DFT results

r2SCAN meta-GGA gives Cs<sub>2</sub>Au<sub>3</sub>Br (space group P-3m1, No. 164) a lowest of the three principal plasma energies of 0.31 eV, a second-largest principal plasma energy ħω_p as a fraction of the largest of 1, a solar absorption efficiency of a flat surface of 50 %, a luminous transmittance in daylight (10 nm film) of 77 %, a negative of the ratio of the real to the imaginary part of the permittivity at 633 nm of 0.10 and a spectral reflectance at 633 nm of 46 %.

r2SCAN meta-GGA gives HfTiN<sub>2</sub> (space group P6<sub>3</sub>/mmc, No. 194) (wavelength: 633, thickness: 10) a lowest of the three principal plasma energies of 2.48 eV, a second-largest principal plasma energy ħω_p as a fraction of the largest of 0.53, an optical transmission window width above the lowest-energy plasmon of 0.00 eV, a spectral reflectance at 633 nm of 66 %, a negative of the ratio of the real to the imaginary part of the permittivity at 633 nm of 0.73 and a L* of 83.

r2SCAN meta-GGA predicts that Hg<sub>2</sub>TeF<sub>5</sub> (space group P4<sub>1</sub>2<sub>1</sub>2, No. 92) has a lowest of the three principal plasma energies of 0.02 eV, a second-largest principal plasma energy ħω_p as a fraction of the largest of 1, a solar absorption efficiency of a flat surface of 54 %, a luminous transmittance in daylight (10 nm film) of 98 %, a negative of the ratio of the real to the imaginary part of the permittivity at 633 nm of 0.00 and a spectral reflectance at 633 nm of 56 %.

r2SCAN meta-GGA gives LiTi<sub>2</sub>O<sub>4</sub> spinel a lowest of the three principal plasma energies of 2.20 eV, a second-largest principal plasma energy ħω_p as a fraction of the largest of 1, a solar absorption efficiency of a flat surface of 76 %, a luminous transmittance in daylight (200 nm film) of 78 %, a negative of the ratio of the real to the imaginary part of the permittivity at 555 nm of 0.00 and a spectral reflectance at 555 nm of 6 %.